DFT results

WPdP₈ [P3̄1c, no. 163]
functional: r2SCAN
average volume per atom: 15 A^3/atom

Sr₂V₃O₈(OH) [P2₁/m, no. 11]
functional: r2SCAN+U
maximal altermagnetic spin-splitting energy: 0.01 eV
avg. altermagnetic splitting ΔE_avg: 0.002 eV
energy gain of the most stable altermagnetic configuration over the lowest non-altermagnetic one: 0.0 meV per magnetic atom

Cs2TlInF6 [Fm-3m]
functional: HSE06, on r2SCAN's cells
HSE06 gap pressure coefficient ∂Eg/∂p: -94.7 meV per GPa
dE_g/d(ln V) (HSE06): 3.59 eV

RbRa₂Nb₃O₁₀ [P4/mmm, no. 123]
functional: HSE06
average volume per atom: 16 A^3/atom

Cs2PtAs2 [Cmcm]
functional: B3LYP
calculated min. direct gap: 2.25 eV
ρ: 5.38 g cm⁻³

LiFe2VO6 [R3]
functional: r2SCAN+U
largest local moment: 3.91 μ_B
magnetization: 0.00 T
energy of the lowest non-ferromagnetic order relative to the ferromagnetic state: -34 meV per magnetic atom

TiFeH₃ [Cmcm, no. 63]
functional: r2SCAN
E_form: -0.2 eV atom⁻¹

Zn8(ClO4)(NO3)15 [R3]
functional: HSE06
calculated Eg: 4.4 eV